Computed values

A mercury substitutional on silicon (HgSi) in zinc-blende Si0.5Ge0.5 (an ordered alloy, charge 0, spin 1, about C3v symmetry, nucleus: Ge with 3 Si at 2.36 to 2.39 Å and 1 Hg at 2.59 Å, with the most spin, mean of 3 alike) was studied in HSE06 (remark: the ground state is unsure; the isotropic part lacks core polarization), where its germanium-73 hyperfine tensor eigenvalue closest to zero equals -6.02 MHz, its germanium-73 hyperfine tensor eigenvalue with the middle absolute value equals -6.56 MHz and its largest-magnitude principal value of the ⁷³Ge hyperfine tensor equals -25.9 MHz.
A Ga atom (bonded to 4 O; 2.37 Å from the defect) at interstitial H (charge +1; as a hydroxyl; nearest metals Ga at 2.4 Å, Zn at 2.6 Å, Ga at 3.2 Å, Zn at 3.4 Å and Zn at 3.6 Å) in amorphous Ga-Zn-O with Ga:Zn = 1:1 was studied in HSE06 on r²SCAN geometries (remark: such values missed their lab check; a learned potential made the glass; includes a lasting rearrangement of the glass), where its ⁷¹Ga NMR quadrupolar coupling parameter C_Q equals 17.2 MHz.
SiH3N(CH3)2 adsorbed on Cl-precovered (8.9 nm⁻²) Si-terminated Mo3Si(110) (1.35 nm² cell) was studied in optB88-vdW//rev-vdW-DF2 (remark: the same calculation in rev-vdW-DF2 missed its lab check on clean surfaces; it binds differently on the clean surface), where its change in adsorbate binding energy from the clean surface (positive = weakened, negative = strengthened) equals 1.56 eV.
Within r²SCAN on HSE06 geometries, the vacancy–fluorine complex (VO–FO) in hexagonal lanthanum sesquioxide (P-3m1) (charge -2, spin 3/2, on the O site with 6 La at a mean 2.73 Å and the O site with 4 La at a mean 2.39 Å, about Cs symmetry, nucleus: O with 4 La at 2.35 to 2.46 Å, 5.98 Å from the atom with the most spin) (remark: the ground state is unsure; in a test radical the isotropic part was over 25% off the all-electron value) is found to have a ¹⁷O isotropic hyperfine coupling constant of -2.52 MHz and a ¹⁷O anisotropic hfi parameter (A∥ − a)/2 of -0.23 MHz.
Within HSE06, C on Si's site near the interface of Al2O3 on 4H-SiC(0001) (1.0 Å into the 4H-SiC from interface 1, the Si face, (0001), of 4H-SiC against Al2O3, at a site bonded to 3 C + 1 O) (remark: one site in one model; a metastable level; includes a wider rearrangement of the stack; not converged with the cell's size; an unsure charge correction; this method missed its lab check) is found to have a Fermi level above the 4H-SiC VBM at which charge states -1 and -2 have equal formation energy of 1.53 eV, an EC − ε(-1/-2) of 4H-SiC of 1.60 eV, a (-1/-2) charge transition level above the VBM of amorphous Al2O3 of 3.13 eV and a thermodynamic transition level (-1/-2), energy below the conduction band minimum of amorphous Al2O3 of 2.31 eV.
the aqueous cleavage of the Sn-O bond of Sn(OH)-OSnOH (a cluster model of SnO) by F⁻ (3 further explicit waters, etchant at 1 mol/L, a path on which the metal first binds the new group) was studied in PBE0-D3(BJ)/SMD//B3LYP-D4 (remark: this method missed its lab check; includes the metal's uptake of water; the metal may hold too few waters; forms with a further bridge, which can be much lower, were left out), where its G(reactant complex) − G(separated reactants) at 25 °C equals -50.8 kJ/mol, its free energy of the Sn–F bond-forming transition state TS1 relative to the isolated reactants at 25 °C equals -28.9 kJ/mol, its G(intermediate) − G(separated reactants) at 25 °C (bond intact, new non-aqua ligand on the metal) equals -73.6 kJ/mol, its ΔG of TS2 vs. separated reactants (Sn–O cleavage, 25 °C) equals -46.1 kJ/mol and its Gibbs energy ΔG of the post-reactive complex relative to the reactants at infinite separation (25 °C) equals -52.0 kJ/mol.
An H atom (neighbours In at 1.76 Å (which has 4 O), In at 2.23 Å (5 O); nearest O at 2.57 and 2.59 Å) at interstitial H (charge -1; as H on metal; nearest metals In at 1.8 Å, In at 2.2 Å, Ga at 3.0 Å, Zn at 3.6 Å and In at 3.7 Å) in non-crystalline In–Ga–Zn oxide with [In]:[Ga]:[Zn] = 3:2:1 was studied in r2SCAN (remark: such values missed their lab check, which had only other elements; a learned potential made the glass; usually not the lowest form at this charge; includes a lasting rearrangement of the glass), where its electric quadrupole coupling constant C_Q of the ²H nucleus equals 0.068 MHz and its η (EFG) equals 0.09.
a shorted capacitor of wurtzite Al0.67Sc0.33N (0001) on Pt(111) and under W-ended WN(0001) (8 cation planes thick, ordered alloy with zigzag chains of the rarer cation, fcc Pt and NiAs-type WN strained to fit the film, abrupt single-domain model, at the bottom electrode) was studied in PBEsol with a finer k-mesh on r²SCAN+rVV10 geometries (remark: the same calculation in r2SCAN+rVV10 missed its lab check; includes any change in the interface's bonding), where its n-type Schottky barrier for P away from the electrode relative to P toward it equals -0.40 eV.
Within HSE06, the niobium–magnesium complex (NbZr–MgZr) in m-zirconium(IV) oxide (in its lowest form at each charge) (remark: not checked against measurements) is found to have a relaxation volume in charge state -1 with the Fermi level at the valence band maximum of -4.1 Å3, a relaxation volume (charge state -1, electron reservoir at the CBM) of -3.5 Å3, a sensitivity of the defect formation energy to biaxial tensile strain in the (001) plane, charge state -1, electron chemical potential at the VBM of 58 meV/% and a ∂E_form/∂ε for [100] uniaxial loading with free lateral relaxation, tensile strain positive, charge -1, Fermi energy at the VBM of -10 meV/%.
Within HSE06-D3(BJ) on r²SCAN+rVV10 geometries, a bilayer of GaSe-type Ga2SSe (Se-Ga-Ga-S from the bottom) on GaSe in AbbA CaaC stacking (sites lettered from the bottom, anions in capitals, strained to a common lattice) (remark: not checked against measurements; sensitive to the layer spacing, which this method didn't relax) is found to have an E_rel (reference: AbbA BccB stacking) of -0.36 meV per unit cell.
Within PBEsol, substitutional Co–V_Ru pair diffusion along the Σ3 (111)[1-10] symmetric tilt grain boundary in CsCl-type RuAl (remark: not checked against measurements) is found to have a migration barrier along [1-10] of 2.45 eV, a migration barrier along [11-2] of 2.45 eV, a minimum migration barrier over directions, relative to the bulk value of 0.18 eV and a migration barrier in the easiest direction minus the bulk's, plus the segregation energy of -0.79 eV.
Within r2SCAN, an In atom (bonded to 6 O at 2.06 to 2.33 Å) (the higher in coupling of 2 such) in amorphous In-Zn-O with In:Zn = 2:1 (defect-free, quenched sample 6) (remark: such values missed their lab check, which had only other elements; a learned potential made the glass; the sign means little, as η is near 1) is found to have a ¹¹⁵In NQCC (C_Q) of -169 MHz and a η (EFG) of 0.96.
Cleavage along the (100) plane of Si2N2O (disilicon dinitride oxide) (Cmc2_1) (sinoite structure, axes c < b < a, a cut that shares one atomic plane's atoms between the two sides, with O outermost on both sides) was studied in r2SCAN (remark: not checked against measurements; this cut was chosen for its relaxed work, and a flat one may break fewer bonds), where its rigid W_sep (both faces together, unrelaxed) equals 6.81 J/m^2, its maximum traction under rigid separation equals 54.8 GPa, its critical opening δc at peak cohesive stress equals 0.45 Å and its unrelaxed cleavage energy per broken bond equals 5.67 eV.
The vacancy–nitrogen complex (VY–NO) in cubic yttrium sesquioxide (Ia-3) (charge +4, C1 symmetry, local vibrational mode: the highest of 6, mainly a stretch of O-N) was studied in r2SCAN (remark: its lab check passed, but had no case like this), where its harmonic vibrational wavenumber equals 1443 cm⁻¹, its harmonic LVM frequency (defect nitrogen as ¹⁵N instead of ¹⁴N) equals 1409 cm⁻¹ and its ω_harm (¹⁶O→¹⁸O, one O at 1.24 Å from defect N) equals 1426 cm⁻¹.
Within rev-vdW-DF2, the reaction IrCl(CO)3* → IrCl(CO)2* + CO* on Ir(111) precovered with 5.8 CO per nm² (1.03 nm² cell) (remark: this method missed its lab check on clean surfaces' barriers; the layer rearranges into a higher form than its reference, and a lower one may exist) is found to have an ETS − EIS, with the adsorbed reactant as initial state of 0.28 eV, a saddle-point energy with respect to the gaseous reactant of -2.19 eV and a transition-state energy relative to that on the clean surface, both referenced to the gas phase of 1.12 eV.
Within RPBE//rev-vdW-DF2, the reaction SiCl3N(CH3)2* → N(CH3)2* + SiCl3* on Mo/Si-terminated tetragonal MoSi2(110) (remark: only an estimate, as no saddle converged; the reactant is unbound in this method, so this means little) is found to have an ETS − EIS, with the adsorbed reactant as initial state of 0.76 eV.